Simulation summary

[rVV10] TiPt3S8 (P-3m1): C44 = 20.28 GPa, Poisson's ratio (Voigt–Reuss–Hill average) = 0.240
[PET-MAD-S 1.6 (machine-learned potential)] RbAlTe2 (I4/mcm): C44 = 10.82 GPa, Poisson's ratio (Voigt–Reuss–Hill average) = 0.251, longitudinal sound velocity vl (polycrystalline) = 2.856 km s⁻¹, polycrystalline transverse sound velocity = 1.648 km s⁻¹, Debye temperature derived from elastic moduli = 167.1 K
[PET-MAD-S 1.6 (machine-learned potential)] Al4NPAs2 (P-42m): C44 = 73.44 GPa, Poisson's ratio (Voigt–Reuss–Hill average) = 0.250, estimated Vickers hardness (empirical correlation) = 8.644 GPa, longitudinal sound velocity vl (polycrystalline) = 7.093 km s⁻¹, polycrystalline transverse sound velocity = 4.097 km s⁻¹, Debye temperature derived from elastic moduli = 512.7 K
[PET-OMat-S (machine-learned potential)] Hf4AuSnN2 (P-6m2): C44 = 80.44 GPa, Poisson's ratio (Voigt–Reuss–Hill average) = 0.305, longitudinal sound velocity vl (polycrystalline) = 4.339 km s⁻¹, polycrystalline transverse sound velocity = 2.298 km s⁻¹, Debye temperature derived from elastic moduli = 300.9 K